Calculated properties

crystal; space group; case; functional; remark; result
clean (110) surface of RuAl; -; "surface Al atom (bonded to 6 Ru and 4 Al, and to Ru of the adsorbate; level with the adsorbate-free surface's top heavy atom; one of 2 alike) beside reacted (benzene)(1,3-cyclohexadiene)ruthenium (split into C12H13Ru (on Al and Ru) and H (on Ru)), adsorbed at a surface density of 1.00 × 10¹⁴ per cm²"; PBEsol ΔSCF on r²SCAN+rVV10 geometries; "its lab check passed, but had no case like this; its calibration, in a metal, may not carry over; other products may be lower"; Al 2p3/2 core-electron binding energy (CEBE) from EF on a scale anchored to one measured line 71.97 eV
amorphous InZnO_x (In/Zn = 5/1); -; "In atom (bonded to 4 O; to 6 O without the defect; 2.79 Å from the defect) at an O vacancy holding one H (charge +1; as H on metal; the missing O was bonded to 3 In and 1 Zn; nearest metals In at 2.0 Å, Zn at 2.5 Å, In at 2.6 Å, In at 2.8 Å and In at 3.0 Å)"; HSE06 on r²SCAN geometries; "such values missed their lab check, which had only other elements; a learned potential made the glass"; ¹¹⁵In quadrupolar coupling constant C_Q 382 MHz
amorphous SiO2 with 4.1 OH per nm²; -; "reaction [C7H18NO2Si]* + Ru(tmm)(CO)3 → [C7H18NO2Si]Ru(tmm)(CO)2* + CO (Ru(tmm)(CO)3 = tricarbonyl(trimethylenemethane)ruthenium) at a full inhibitor layer of (3-aminopropyl)triethoxysilane (bound by APTES + H* → SiC7H18NO2* + C2H6O; 1.4 per nm²), 1.45 nm² cell"; r²SCAN+rVV10; "not checked against measurements; one patch of a glass that a learned potential made; other bonds change too; the slab has a lower form"; "ΔEr for forming the adsorbed products from the non-interacting reactants 0.29 eV; net reaction energy with reactants and products at infinite separation 0.30 eV"
splitting of surface-bound MoO(NH2)Cl2 into surface-bound MoO(NH)Cl2 and one hydrogen adatom on the (001) face of beta-Mo2N terminated by molybdenum and nitrogen; -; -; rev-vdW-DF2; -; "N-H bond length in the transition state (breaking bond) 1.43 Å; absolute value of the transition-state imaginary frequency, frozen slab 1350 1/cm; q_Bader(ads) at the TS -1.48 e; ΔZPE‡ (forward) -0.22 eV"
clean Ag(111); -; ordered monolayer of the thiol C2H6S (R-SH → RS* + ½ H2, R = ethyl), molecular coverage 3.97 nm⁻², 2 per periodic cell; BEEF-vdW on rev-vdW-DF2 geometries; "this kind of calculation missed its lab check; without the metal adatoms that real thiolates bind; such changes were mostly too negative"; work-function modification Δϕ due to the coating -0.38 eV
freestanding (010)-oriented ZrO2 thin film 2 cation layers thick, cut from the ferroelectric orthorhombic Pca2_1 phase; -; c-axis polarization, substitution of 2 F for one O on both sides of the slab (2 per side, cell area 27 Å²); r²SCAN on r²SCAN+rVV10 geometries; "not checked against measurements; the film left that phase as it relaxed, and what it became depends on the search"; "area-normalized excess energy ΔE/2A (average of both faces, relative to the crystal and free HF and H2O at 0 K) -1.566 J/m²; ΔE vs. bulk m-phase (P21/c) and free HF and H2O at 0 K -1260.7 meV per cation; vacuum-level difference ΔE_vac between the two sides (absolute value) 0.00 eV"
amorphous InGaZnO4 of low density (5.53 g/cm³); -; "Zn atom (bonded to 5 O; 3.82 Å from the defect) at an O vacancy (charge 0; the missing O was bonded to 2 In and 1 Ga; nearest metals In at 1.5 Å, Ga at 1.7 Å, In at 2.5 Å, Zn at 3.2 Å and In at 3.5 Å)"; HSE06 on r²SCAN geometries; "such values missed their lab check; a learned potential made the glass"; ⁶⁷Zn quadrupole coupling C_Q (eQV_zz/h) 22.7 MHz
amorphous In-Ga-Zn-O (In:Ga:Zn = 3:1:1); -; "O atom (bonded to 3 In; to 4 In without the defect; 3.29 Å from the defect) at an O vacancy holding two H (charge 0; as two H on metals; the missing O was bonded to 3 In and 1 Ga; nearest metals Ga at 1.8 Å, In at 2.3 Å, In at 2.7 Å, In at 2.7 Å and In at 3.4 Å)"; LAK on r²SCAN geometries; "such values missed their lab check; a learned potential made the glass; the sign means little, as η is near 1"; C_Q (e²qQ/h) of ¹⁷O 4.42 MHz
Si(nPr)(OMe)3 adsorbed on Si(100)-(2×1), with one Cl on each dimer atom; -; 0.42 intact molecules per nm²; r²SCAN+rVV10; not checked against measurements; adsorption energy E_ads (negative = exothermic) -0.49 eV
a-Si3N4 with an areal density of 4.3 per nm² for NH2 and 4.3 per nm² for NH; -; "reaction Ru(tmm)(CO)3 → Ru(tmm)(CO)2* + CO (Ru(tmm)(CO)3 = tricarbonyl(trimethylenemethane)ruthenium) at a full inhibitor layer of dichlorodimethylsilane (bound by SiMe2Cl2 + H* → SiC2H6Cl* + HCl; 2.6 per nm²), less one molecule per cell,, 1.16 nm² periodic slab, gas held at 10 Pa"; transition-state theory on optB88-vdW//r²SCAN+rVV10; "not checked against measurements; an unconfirmed saddle; its edge-sharing tetrahedra may be unusually reactive; one patch of a glass that a learned potential made; the slab has a lower form; with estimated vibrations"; "log₁₀ of the net reaction rate per surface site (s⁻¹) at 150 °C, side reactions ignored -13.0; log₁₀ of the net reaction rate per surface site (s⁻¹) at 250 °C, side reactions ignored -10.5; log₁₀ of the net reaction rate per surface site (s⁻¹) at 350 °C, side reactions ignored -8.8"
otherwise H-covered Si(001)-2×1; -; "reaction Si2H5* + H* → SiH2* + SiH4(g) (elimination from an adsorbed fragment; the group's SiH3 leaves with the other site's H) at neighbouring atoms of two dimers in one row (Ge-Si2H5 and Ge-H), 2.36 nm² cell"; transition-state theory on HSE06-D3(BJ)//r²SCAN+rVV10; not checked against measurements; "log k (base 10, s⁻¹), 400 °C -3.2; log k (base 10, s⁻¹), 600 °C 0.7; log k (base 10, s⁻¹), 800 °C 3.2; log k (base 10, s⁻¹), 1000 °C 4.9"
clean Mo(110); -; "HfCl4 adsorbed on a full inhibitor layer of 3-hexyne (bound by hexyne → C6H9* + ½ H2; 3.3 per nm²), in-plane cell area 1.54 nm²"; rev-vdW-DF2//r²SCAN+rVV10; not checked against measurements; adsorption energy for molecular (undissociated) adsorption, negative if favorable -0.43 eV
B(NH2)2⁺ formation from gas-phase BH(NH2)2 (e⁻ + BH(NH2)2 → B(NH2)2⁺ + H + 2e⁻); -; -; B2GP-PLYP-D3(BJ)//ωB97X-D3(BJ); not checked against measurements; Eth (thermochemical, 0 K) 10.27 eV
rhenium; P63/mmc; glide on (10-11) with slip vector 1/3[-12-10]; PBEsol on r²SCAN geometries; not checked against measurements; unstable stacking energy, atoms relaxed laterally as well as along the fault normal 1277 mJ/m²
rhodium (211) surface with adsorbed C2H4; -; slab cell with a surface area of 1.07 nm²; rev-vdW-DF2; -; "Φ at 0.9 adsorbates per nm² 4.76 eV; average net Bader charge on each adsorbate at 0.9 nm^-2 -0.10 e; Φ at 1.9 adsorbates per nm² 4.60 eV; average net Bader charge on each adsorbate at 1.9 nm^-2 -0.11 e; Φ at 2.8 adsorbates per nm² 4.42 eV; average net Bader charge on each adsorbate at 2.8 nm^-2 -0.12 e"
a-SiC:H with 42 at.% H (modeled as Si40C44H60); -; reaction Si-C + H2 → Si-H + H-C of one molecule with one Si-C bond, at one 1.89 Å bond picked as typical, with the attacked Si bonded to 4 C, and the leaving C to 2 H and 2 Si at angles of 105°, 107° and 115° to the bond, before the molecule comes; r²SCAN+rVV10; the glass is a bond-switching model; "net Bader charge of the silicon atom under attack 2.75 e; net atomic charge of the leaving C from Bader analysis -1.40 e"
hydroxylated α-Al2O3(0001) slab carrying 15.3 bridging OH groups per square nanometer of surface; -; "surface Al atom (bonded to 5 O, and to F of the adsorbate; 1.3 Å below the adsorbate-free surface's top heavy atom; one of 2 alike) beside reacted SnF4 (split into F3HOSn (with OH from the slab, on O) and F (on Al)), adsorbed at a surface density of 0.73 × 10¹⁴ per cm²"; r²SCAN ΔSCF on r²SCAN+rVV10 geometries; "its lab check passed, but had no case like this; other products may be lower"; "ΔBE(Al 2p3/2) vs. the substrate peak 0.43 eV; initial-state contribution to the substrate-referenced aluminum 2p3/2 binding-energy shift 0.19 eV; screening component of the substrate-referenced aluminum 2p3/2 binding-energy shift 0.24 eV"
gas-phase silylation Rh(EtCp)(chd) + SiH4 → Rh(SiH3)(chd) + EtCpH; -; EtCpH: 1-ethylcyclopentadiene, chd: 1,3-cyclohexadiene; PBE0-D3(BJ)//ωB97X-D3(BJ); not checked against measurements; 298 K reaction enthalpy 190.7 kJ mol⁻¹
layered hexagonal (held flat) Al0.75Sc0.25N with Zn on 4.17% of the cation sites and O on 4.17% of the anion sites; -; stress-free, one quasi-random Al34Sc12Zn2N46O2 cell; r²SCAN+rVV10; -; "volume per cation site 21.33 Å3; lattice constant ratio (c/a) 1.257"
adlayer of EtCp on Ni/Si-terminated NiSi(111); -; slab cell with a surface area of 1.16 nm²; rev-vdW-DF2; not checked against measurements; "average formation energy per adsorbate with respect to CH4 and H2 gases, 0.9 adsorbates/nm² 5.17 eV; average formation energy per adsorbate with respect to CH4 and H2 gases, 1.7 adsorbates/nm² 5.24 eV; average formation energy per adsorbate with respect to CH4 and H2 gases, 2.6 adsorbates/nm² 5.26 eV; average formation energy per adsorbate with respect to CH4 and H2 gases, 3.5 adsorbates/nm² 5.91 eV; average formation energy per adsorbate with respect to CH4 and H2 gases, 4.3 adsorbates/nm² 6.45 eV"
wurtzite AlN with Mg on 8.33% of the cation sites and Si on 8.33% of the cation sites; -; stress-free, one quasi-random Al40Mg4Si4N48 cell, single domain; r²SCAN+rVV10; -; "e33 (clamped-ion) -0.41 C/m²; ion-relaxation contribution to e33 1.90 C/m²; clamped-ion elastic stiffness C33 470 GPa"
amorphous SiOₓ with x = 1.75 (modelled as Si40O70); -; reaction Si-O + H2O → Si-OH + H-O of one molecule with one Si-O bond, at one 1.64 Å bond picked for a low transition state and for a low product, with the attacked Si bonded to 3 O and 1 Si, and the leaving O to 2 Si at an angle of 139° to the bond; r²SCAN+rVV10; the glass is a bond-switching model; "computed electronic gap of the cell at k = 0 before the gas molecule enters 4.66 eV; computed Γ-point band gap of the supercell in the pre-reaction complex 4.65 eV; computed supercell bandgap at the Γ point in the transition state 4.62 eV; computed band gap Eg of the simulation cell (Γ point, product) 4.72 eV"
ZrO2:Ca (6.25 cat%) in the monoclinic P21/c phase with compensating V_O on 3.12% of sites; -; coherent with the (001) plane of the polar phase at -2% biaxial strain, in its own most stable orientation, one SQS supercell (Zr30Ca2O62); r²SCAN+rVV10; the monoclinic phase is strongly distorted; "mean Born dynamical charge of Ca 2.51 e; mean Born dynamical charge of Zr 5.25 e; mean Born dynamical charge of O -2.62 e"
polar o-HfO2 with 6.25% of the cations replaced by Sc and 1.56% of the O sites left vacant as compensation; -; (111) film, εxx = εyy = -3%, single SQS cell (Hf30Sc2O63); r²SCAN+rVV10; not checked against measurements; "mean static relative permittivity at constant strain 19.7; out-of-plane static dielectric constant at fixed strain 21.1; direction-averaged optical permittivity 4.72; long-axis (a) static dielectric constant, strain-clamped 17.4; strain-clamped static dielectric constant εbb 20.3; static dielectric constant parallel to the polarization axis c at constant strain 21.4"